Simulation summary

crystal	space group	case	functional	remark	ΔEf [eV]
Ni3PdRu4Si4	Pm	neutral V(Si) (next to 6 Ni, 1 Pd and 2 Ru), 24-atom supercell, referenced to the pure elements	SevenNet-0 (machine-learned potential)	-	2.85
B3N2P	P3m1	neutral V(B) (next to 3 N), 24-atom supercell, referenced to the pure elements	GGA-PBE	doubtful: it includes the strain energy of another functional's geometry	3.06
Nb2Ta2C3	R3m	neutral V(C) (next to 6 Ta), 28-atom supercell, referenced to the pure elements	r²SCAN	doubtful: it includes the strain energy of another functional's geometry	1.77
ZrHfMg4O8	C2/m	neutral Hf(Mg) (4-fold site), 28-atom supercell, referenced to the pure elements	r²SCAN	-	2.32